Computed values

Co2Al3 (space group P-3m1), on the lattice of Co2Ga3 | MS2 | mean density of states in a window of roughly ±0.2 eV centred on E$_F$ 0.788 states/eV per atom
CuLa$_2$N$_3$ (space group Immm) | MACE-MPA-0 (machine-learned potential) | ΔE$_f$ -0.79 eV atom⁻¹
SnSb$_3$ (space group R-3m), +2% uniaxial strain parallel to [11-20] | TASK | mean density of states in a window of roughly ±0.2 eV centred on E$_F$ 0.251 states/eV per atom
silver cyanide (space group R3m) | r2SCAN+D3(BJ) | effective mass of electrons 0.58 m0
Mo$_3$Ta$_2$ (space group I4/mmm) | LDA | mean density of states in a window of roughly ±0.2 eV centred on E$_F$ 0.493 states/eV per atom
Pb$_2$SnSi$_{13}$ (space group P-42m) | r²SCAN | a-axis lattice constant 5.664 Å | lattice constant c 11.42 Å | mass density 4.070 g/cm3 | average nearest-neighbor distance ⟨d$_{NN}$⟩ 2.421 Å | shortest bond length from Pb to its first coordination sphere 2.586 Å | distance from Pb to its farthest first-shell neighbor 2.602 Å
AlIr$_6$Mg$_5$ (space group Immm) | MACE-MPA-0 (machine-learned potential) | ΔE$_f$ -0.42 eV atom⁻¹
Li$_4$CoY$_5$ (space group P4/mmm) | PET-OMat-S (machine-learned potential) | bulk modulus B 36 GPa
Rh3Ni3Ru2Al8 (space group P4/mmm), P4/mmm order with 83% unlike pairs | r2SCAN+rVV10 | mean density of states in a window of roughly ±0.4 eV centred on E$_F$ 0.353 states/eV per atom | configurational energy relative to the ordered P4/mmm structure containing 50% unlike pairs 17.34 meV atom⁻¹
Cd2SnO4 (space group Fddd) | HSE06 (remark: doubtful: it includes the strain energy of another functional's geometry) | ΔE$_f$ -1.21 eV atom⁻¹
Al2TeSe (space group P63mc) | r2SCAN+D3(BJ) | ΔE$_f$ -0.59 eV atom⁻¹
ScLiK$_2$Br$_6$ (space group I4/m), biaxially strained by -0.75% in the (001) plane | HSE06 | theoretical smallest valence-to-conduction band gap at the same k-point 4.605 eV | total energy per atom referenced to zero strain 0.300 meV atom⁻¹ | average in-plane stress (tensile positive) -0.204 GPa